La2Ir3AuSn4 (P-4m2) was studied in DFT-r2SCAN, where its ⟨V_Bader⟩(La) equals 22.6 Å³, its ⟨V_Bader⟩(Ir) equals 26.0 Å³, its ⟨V_Bader⟩(Au) equals 23.8 Å³ and its ⟨V_Bader⟩(Sn) equals 19.6 Å³.
Within DFT-r2SCAN, RbMgSn (C2/m) is found to have a ⟨V_Bader⟩(Rb) of 34.9 Å³, a ⟨V_Bader⟩(Mg) of 9.3 Å³ and a ⟨V_Bader⟩(Sn) of 63.7 Å³.
RbBiP4O12 (C2/c) was studied in DFT-r2SCAN, where its ⟨V_Bader⟩(Rb) equals 26.1 Å³, its ⟨V_Bader⟩(Bi) equals 16.3 Å³, its ⟨V_Bader⟩(P) equals 2.9 Å³ and its ⟨V_Bader⟩(O) equals 16.0 Å³.
Within DFT-r2SCAN, ScHfZn (I4mm) is found to have a ⟨V_Bader⟩(Sc) of 12.9 Å³, a ⟨V_Bader⟩(Hf) of 24.1 Å³ and a ⟨V_Bader⟩(Zn) of 22.6 Å³.
chalcopyrite LiGaTe2 (I-42d) was studied in r²SCAN+rVV10, where its ⟨V_Bader⟩(Li) equals 4.0 Å³, its ⟨V_Bader⟩(Ga) equals 17.9 Å³ and its ⟨V_Bader⟩(Te) equals 48.0 Å³.
Within r²SCAN+rVV10, TlPbO2Br (#11) is found to have a ⟨V_Bader⟩(Tl) of 18.3 Å³, a ⟨V_Bader⟩(Pb) of 25.5 Å³, a ⟨V_Bader⟩(Br) of 33.8 Å³ and a ⟨V_Bader⟩(O) of 13.9 Å³.
Mg4TaPd15 (#123) was studied in DFT-r2SCAN, where its ⟨V_Bader⟩(Mg) equals 5.4 Å³, its ⟨V_Bader⟩(Ta) equals 12.7 Å³ and its ⟨V_Bader⟩(Pd) equals 18.0 Å³.
Within DFT-r2SCAN, MnPd14Ga (#123) is found to have a ⟨V_Bader⟩(Mn) of 10.6 Å³, a ⟨V_Bader⟩(Pd) of 15.4 Å³ and a ⟨V_Bader⟩(Ga) of 11.7 Å³.
Tl3Bi3USe8 (#166) was studied in r²SCAN+rVV10, where its ⟨V_Bader⟩(Tl) equals 31.1 Å³, its ⟨V_Bader⟩(Bi) equals 23.9 Å³, its ⟨V_Bader⟩(U) equals 21.1 Å³ and its ⟨V_Bader⟩(Se) equals 34.0 Å³.
Within DFT-r2SCAN, Pb2Cm2O7 (#227) is found to have a ⟨V_Bader⟩(Pb) of 14.3 Å³, a mean Bader volume per curium atom of 17.3 Å³ and a ⟨V_Bader⟩(O) of 13.8 Å³.
Within DFT-r2SCAN, Zr2TiIr3 (#71) is found to have a ⟨V_Bader⟩(Zr) of 12.9 Å³, a ⟨V_Bader⟩(Ti) of 8.7 Å³ and a ⟨V_Bader⟩(Ir) of 22.8 Å³.
Fe3PtP4 (#6) was studied in DFT-r2SCAN, where its ⟨V_Bader⟩(Fe) equals 9.4 Å³, its ⟨V_Bader⟩(Pt) equals 16.0 Å³ and its ⟨V_Bader⟩(P) equals 13.3 Å³.
MgPd3Al6 (#11) was studied in DFT-r2SCAN, where its ⟨V_Bader⟩(Mg) equals 6.0 Å³, its ⟨V_Bader⟩(Pd) equals 31.0 Å³ and its ⟨V_Bader⟩(Al) equals 11.0 Å³.
Within DFT-r2SCAN, ZrTi2NiPd3As4 (#6) is found to have a ⟨V_Bader⟩(Zr) of 13.9 Å³, a ⟨V_Bader⟩(Ti) of 10.6 Å³, a ⟨V_Bader⟩(Ni) of 13.0 Å³, a ⟨V_Bader⟩(Pd) of 18.2 Å³ and a ⟨V_Bader⟩(As) of 20.6 Å³.
Within DFT-r2SCAN, Sc2AsSe (#166) is found to have a ⟨V_Bader⟩(Sc) of 11.3 Å³, a ⟨V_Bader⟩(As) of 29.7 Å³ and a ⟨V_Bader⟩(Se) of 29.8 Å³.
Within DFT-r2SCAN, Cu4Zn4Ga (#139) is found to have a ⟨V_Bader⟩(Cu) of 12.6 Å³, a ⟨V_Bader⟩(Zn) of 12.6 Å³ and a ⟨V_Bader⟩(Ga) of 14.5 Å³.